First-principles data

HSE06 with r2SCAN's spin-orbit shift gives BiOCl/phosphorene bilayer a computed band gap E_g of the bottom layer of 1.55 eV and a computed band gap E_g of the top layer of 3.51 eV.

HSE06 with r2SCAN's spin-orbit shift gives WSe₂/WSSe bilayer a computed band gap E_g of the bottom layer of 1.90 eV and a computed band gap E_g of the top layer of 1.72 eV.

HSE06 with r2SCAN's spin-orbit shift gives PtTe₂/GeS bilayer a computed band gap E_g of the bottom layer of 2.38 eV and a computed band gap E_g of the top layer of 0.646 eV.

HSE06 with r2SCAN's spin-orbit shift predicts that GaS/ZrNI bilayer has a computed band gap E_g of the bottom layer of 1.17 eV and a computed band gap E_g of the top layer of 3.30 eV.